| Compound | Space group | Method | Highest vibration at Γ, without the longitudinal shift [cm⁻¹] |
|---|---|---|---|
| NaBa$_2$CuO$_3$ | #123 | r²SCAN | 624 |
| NaRh$_2$O$_3$(OH) | #11 | r²SCAN | 2019 |
| KMoF$_4$ | #71 | r²SCAN | 565 |